[LDA] hcp Sc (P63/mmc), (10-10) surface, 17.2 Å film (remark: doubtful: it includes the strain energy of another functional's geometry): surface energy = 1.34 J/m^2
[GGA-PBE] MnCoPd2 (Pmmm), (110) surface plane, film 4.4 angstroms in thickness: surface energy = 1.46 J/m^2
[GGA-PBEsol] SnHf3O8 (Immm), (001) surface plane, film 10.2 angstroms in thickness: surface energy = 1.33 J/m^2
[GGA-PBEsol] HfSiO4 (Cmmm), (010) surface plane, film 6.5 angstroms in thickness: surface energy = 1.10 J/m^2
[PET-OMAD-S (machine-learned potential)] zinc-blende GaN (F-43m), (110) surface plane, film 4.8 angstroms in thickness: surface energy = 1.95 J/m^2
[PET-MAD-S 1.6 (machine-learned potential)] Ba2ZrS4 (I4/mmm), (100) surface, 9.9 Å film: surface energy = 0.51 J/m^2
[GGA-PBE] Ta2O5 (Cmmm), (010) surface plane, film 13.0 angstroms in thickness (remark: doubtful: it includes the strain energy of another functional's geometry): surface energy = 0.59 J/m^2
[GGA-PBE] delta′-NbN, (10-10) surface plane, film 10.3 angstroms in thickness: surface energy = 2.24 J/m^2
[GGA-PBEsol] NaMnP (P4/nmm), (100) surface, 5.6 Å film: surface energy = 1.15 J/m^2
[LDA] Ga2AlN3 (P3m1), (11-20) surface plane, film 4.7 angstroms in thickness (remark: doubtful: it includes the strain energy of another functional's geometry): surface energy = 2.46 J/m^2
[LDA] IrSi (P213), (001) surface plane, film 4.7 angstroms in thickness (remark: doubtful: it includes the strain energy of another functional's geometry): surface energy = 1.91 J/m^2
[GGA-PBEsol] TaWGe2Si2 (Amm2), (010) surface, 9.3 Å film: surface energy = 2.20 J/m^2
[LDA] Cu3Au-type VPt3, (111) surface plane, film 6.8 angstroms in thickness (remark: doubtful: it includes the strain energy of another functional's geometry): surface energy = 2.25 J/m^2
[GGA-PBEsol] PtGa (P213), (110) surface plane, film 3.5 angstroms in thickness: surface energy = 1.37 J/m^2
[GGA-PBEsol] ZrTiCoSi2 (I-4m2), (100) surface, 5.6 Å film: surface energy = 2.03 J/m^2
[GGA-PBE] ZrTi2FeNi2 (P21/m), (010) surface plane, film 8.2 angstroms in thickness (remark: doubtful: it includes the strain energy of another functional's geometry): surface energy = 2.04 J/m^2
[rev-vdW-DF2] IrPtGe2 (Pmn21), (100) surface plane, film 7.4 angstroms in thickness (remark: doubtful: it includes the strain energy of another functional's geometry): surface energy = 1.71 J/m^2
[GGA-PBEsol] GaAlN2 (R-3m), (11-20) surface plane, film 5.9 angstroms in thickness: surface energy = 2.46 J/m^2
[GGA-PBE] CoNiGeSi (Pmc21), (010) surface plane, film 11.8 angstroms in thickness: surface energy = 1.90 J/m^2
[GGA-PBE] MnCoPb (P63/mmc), (11-20) surface plane, film 6.7 angstroms in thickness: surface energy = 0.91 J/m^2
[r²SCAN] ilmenite-type KSbO3, (11-20) surface plane, film 5.5 angstroms in thickness (remark: doubtful: it includes the strain energy of another functional's geometry): surface energy = 0.71 J/m^2
[PET-OMat-S (machine-learned potential)] Pt2GeSi (P21/m), (010) surface plane, film 3.7 angstroms in thickness: surface energy = 0.81 J/m^2
[GGA-PBE] PbSnO2 (R3m), (11-20) surface plane, film 5.7 angstroms in thickness: surface energy = 0.01 J/m^2
[SevenNet-l3i5 (machine-learned potential)] L12 LaSn3 (Pm-3m), (111) surface, 5.5 Å film: surface energy = 0.35 J/m^2